DFT results

PET-OMat-S (machine-learned potential) run on GaAlPBi (P1, triclinic) finished: bulk elastic modulus = 50 GPa
PET-MAD-S 1.6 (machine-learned potential) run on TaVC2 (P-6, hexagonal) finished: bulk elastic modulus = 242 GPa
PBE run on TaLi2PO6 (R3, rhombohedral) finished: bulk elastic modulus = 174 GPa
PBE run on In2AlN3 (P-3m1, trigonal) finished: bulk elastic modulus = 184 GPa
PBE run on spinel Y2CdSe4 finished: bulk elastic modulus = 52 GPa
PET-OMAD-S+D3(BJ) (machine-learned potential) run on InSbSeTe2 (P2_1/m, monoclinic) finished: bulk elastic modulus = 48 GPa
MACE-MPA-0 (machine-learned potential) run on Mo6IrPt (Pm-3) finished: bulk elastic modulus = 295 GPa
MACE-MPA-0 (machine-learned potential) run on Al4CuPt3 (R3, rhombohedral) finished: bulk elastic modulus = 173 GPa
PBEsol run on PbMgN2 (R-3m, rhombohedral) finished: bulk elastic modulus = 141 GPa
PBE run on TiGaAl2Sb4 (P-4m2) finished: bulk elastic modulus = 47 GPa
PW91 run on SiSn (P3m1, trigonal) finished: bulk elastic modulus = 56 GPa
SevenNet-0 (machine-learned potential) run on In4P2AsSb (P-42m, tetragonal) finished: bulk elastic modulus = 44 GPa